| Formula | Symmetry | Case | Method | Remark | Top optical phonon [cm⁻¹] |
|---|---|---|---|---|---|
| AlCuTe2 | Pm | at 0.5 GPa | r2SCAN+D3(BJ) | without LO-TO splitting | 354 |
| SnZr3 | P6_3/mmc | - | GGA-PBEsol | without LO-TO splitting | 200 |
| alpha-Ti | P6_3/mmc | +4.5% shear strain between [11-20] and [1-100] | optB88-vdW | doubtful: differences from other cells or methods may come from unequal k-meshes, smearings or other settings; without LO-TO splitting | 178 |
| In4HgSb4S | R3m | - | r²SCAN | without LO-TO splitting | 299 |